First-principles data

cubic Ag1 Ga1 La1 Sc1 (F-43m) / DFT-r2SCAN / bare conduction-electron plasma energy Ep 2.55 eV / lowest-energy plasmon 12.23 eV / −ε′/ε″ (633 nm) 0.11 / solar absorptance at zero transmittance 46 % / T_vis of a 10 nm film 33 % / mean imaginary part of the interband dielectric function from 800 to 2500 nm 37
SrPt4Bi (F-43m) / DFT-r2SCAN / bare conduction-electron plasma energy Ep 3.11 eV / lowest-energy plasmon 12.63 eV / −ε′/ε″ (633 nm) 0.31 / solar absorptance at zero transmittance 39 % / T_vis of a 10 nm film 26 % / mean imaginary part of the interband dielectric function from 800 to 2500 nm 55
tetragonal H4 Li4 Rh1 (I4/m) / DFT-r2SCAN / bare conduction-electron plasma energy Ep 4.03 eV / minimum unscreened plasma energy over polarizations 3.47 eV / lowest-energy plasmon 2.85 eV / optical transparency window width ΔE above the plasmon 0.00 eV / −ε′/ε″ (633 nm) 0.70 / solar absorptance at zero transmittance 50 %
monoclinic Si4 Ti2 W3 (P2_1/c) / DFT-r2SCAN / bare conduction-electron plasma energy Ep 3.32 eV / minimum unscreened plasma energy over polarizations 3.15 eV / lowest-energy plasmon 21.13 eV / −ε′/ε″ (633 nm) 0.14 / solar absorptance at zero transmittance 40 % / T_vis of a 10 nm film 31 %
cubic Au1 Sr4 (Pm-3m) / DFT-r2SCAN / bare conduction-electron plasma energy Ep 2.89 eV / lowest-energy plasmon 4.17 eV / optical transparency window width ΔE above the plasmon 0.30 eV / −ε′/ε″ (633 nm) 2.0 / solar absorptance at zero transmittance 31 % / T_vis of a 10 nm film 64 %
tetragonal TiP2 (titanium diphosphide) (P4/nmm) / DFT-r2SCAN / bare conduction-electron plasma energy Ep 3.73 eV / minimum unscreened plasma energy over polarizations 1.86 eV / lowest-energy plasmon 20.53 eV / solar absorptance at zero transmittance 45 % / T_vis of a 10 nm film 14 % / hyperbolic bandwidth 0.00 eV
orthorhombic Au1 Ru5 Sc6 (Immm) / DFT-r2SCAN / bare conduction-electron plasma energy Ep 5.62 eV / minimum unscreened plasma energy over polarizations 5.45 eV / lowest-energy plasmon 11.18 eV / solar absorptance at zero transmittance 42 % / T_vis of a 10 nm film 33 % / hyperbolic bandwidth 0.00 eV
monoclinic C3 S6 Ta6 Y1 (C2/m) / DFT-r2SCAN / bare conduction-electron plasma energy Ep 3.86 eV / minimum unscreened plasma energy over polarizations 1.02 eV / lowest-energy plasmon 21.42 eV / solar absorptance at zero transmittance 54 % / T_vis of a 10 nm film 50 % / hyperbolic bandwidth 1.05 eV